compound & symmetry & system & method & remark & total magnetic moment per atom [μB/atom] \\
\hline
tetragonal MnCo$_4$Al$_5$ & P4/mmm, tetragonal & - & r2SCAN & doubtful & 0.19 \\
Rh4CoNi5 & C2/m & (110) surface, 10.5 Å film & HSE06 & doubtful: the run may have ended in a false, metastable or unconverged electronic or spin state & 1.18 \\